DFT results

[HSE06] tetragonal MoSrO4: computed band-gap energy = 5.25 eV
[r2SCAN] Nb2Ba2O5 (P4/nmm): total magnetic moment per atom = 0.00 μ_B/atom
[r2SCAN0] BeF2 (Ia-3d): computed smallest direct gap = 11.76 eV, mass density = 2.07 g cm⁻³, energy relative to the most stable decomposition products = 10 meV per atom; vs experiment: BeF2 (amorphous): density = 1.986 g/cm³ (298 K)
[r2SCAN+U] CrAu2PtO6 (P2): ΔHf = -0.89 eV/atom
[G0W0 from r2SCAN (with r2SCAN's spin-orbit coupling added)] ZrBi2O6 (P312): computed lowest direct G₀W₀ quasiparticle gap including SOC = 2.26 eV, computed Eg,dir − Eg (G0W0+SOC) = 0.28 eV
[r2SCAN+rVV10] In2GeSe2 (P21/m): ΔHf = -0.28 eV/atom
[HSE06] RuKO3 (R-3): ΔHf = -1.23 eV/atom
[r2SCAN] CrIr2Ag (P4/mmm): ΔHf = -0.14 eV/atom
[r2SCAN] In3SnGeBiAs2 (R3m), (0001) surface: E_surf = 0.55 J/m^2
[r2SCAN] W2TaGe (P4/nmm): mean atomic volume = 16.1 Å³ per atom
[r2SCAN] Ni3Co3Mo (Pmmn) (remark: the magnetic order is undecided): maximum local moment m_max = 2.13 Bohr magnetons, Js = 0.81 T, magnitude of the spin polarisation P at the Fermi energy = 28 %
[r2SCAN+U] Ti3LaO6 (C2/m): ΔHf = -3.29 eV/atom
[r2SCAN] TiMgNd2O6 (P21/c), (111) slab (remark: 4f levels left out): ionization energy = 6.35 eV
[r2SCAN+U] GaScCuO4 (R3m) (remark: the magnetic order is undecided): total magnetic moment per atom = 0.14 μ_B/atom
[r2SCAN] GaCoCr2 (F-43m): mean atomic volume = 12.7 Å³ per atom
[r2SCAN] MoY2N3 (P21/m): total magnetic moment per atom = 0.00 μ_B/atom